Simulation summary

Q: What does DFT-r2SCAN give for Hf3AlC2 MAX phase (P63/mmc)?
A: The enthalpy of formation is -0.90 eV/atom.

Task: estimate the r²SCAN+rVV10 result for ordered Ga0.5Al1.5Te3 (P1).
Answer: enthalpy of formation -0.48 eV/atom

Q: What does vdW-DF-cx give for CdHAsTeO6 (P21)?
A: The enthalpy of formation is -1.17 eV/atom.

Q: What does DFT-r2SCAN give for Y2MgBe2Si2O10 (P21)?
A: The enthalpy of formation is -3.25 eV/atom.

Task: estimate the DFT-r2SCAN result for PtAg3 (P63/mmc).
Answer: enthalpy of formation 0.00 eV/atom

Q: What does DFT-r2SCAN give for NiZr2N3 (P21/m)?
A: The enthalpy of formation is -1.33 eV/atom.

Task: estimate the r²SCAN+rVV10 result for K16Cd8OTe15 (Pmn21).
Answer: enthalpy of formation -1.03 eV/atom

Task: estimate the r²SCAN+rVV10 result for Pd3PtAs8 (P21/c).
Answer: enthalpy of formation -0.42 eV/atom